Within r2SCAN+rVV10, an m-ZrO₂ (111) slab in vacuum (P21/c, 8 cation layers) (O → 2 F substitution, 4 per 49 Å² on each side) (remark: not checked against measurements) is found to have an average Bader charge per cation in cation layer 1 from each surface, both sides averaged of 2.76 e, an average Bader charge per cation in cation layer 2 from each surface, both sides averaged of 2.67 e, an average Bader charge per cation in cation layer 3 from each surface, both sides averaged of 2.67 e and an average Bader charge per cation in cation layer 4 from each surface, both sides averaged of 2.67 e.
an m-HfO₂ (1̄11) slab in vacuum (P21/c, 2 cation layers) (bare surfaces) was studied in r2SCAN+rVV10 (remark: not checked against measurements), where its average Bader charge per cation in cation layer 1 from each surface, both sides averaged equals 2.63 e.
a substrate-free Hf₀.₅Zr₀.₅O₂ film 2 cation layers thick, cut parallel to the (010) plane of the non-polar Pbcn crystal (4.9 x 5.7 x 5.2 Å reference cell for hkl, interleaved Hf and Zr planes, uncovered surfaces) was studied in r2SCAN+rVV10 (remark: not checked against measurements; it may have no barrier to the lower form; only metastable), where its layer-averaged cation Bader charge (cation layer 1, numbered from the side with the higher vacuum level) equals 2.53 e and its layer-averaged cation Bader charge (cation layer 2, numbered from the side with the higher vacuum level) equals 2.54 e.